Calculated properties

Crystal  Space group  Theory  Result
GaY2BN4  Pm  DFT (PBE)  electron effective mass 1.01 m_e
TaGeSi  I4mm  SevenNet-0 (machine-learned potential)  formation energy -0.2 eV/atom